Calculations on Ti3ZnN (Pm-3m, #221) with r2SCAN yield a magnetic moment per atom of 0.00 μB/atom. Calculations on InAsO3 (R3m, #160) with r2SCAN yield a bulk modulus B of 89 GPa.